K3NaSe4O10 (space group No. 6) / DFT-r2SCAN (remark: without LO-TO splitting) / maximum zone-center phonon frequency (no LO-TO splitting): 885 cm⁻¹